Formula	Space group	Functional	Elastic constant (C11) [GPa]	Elastic constant (C12) [GPa]	Elastic constant (C44) [GPa]
Na3Li3Sc2F12	Ia-3d	DFT (r2SCAN)	79.3	27.8	21.4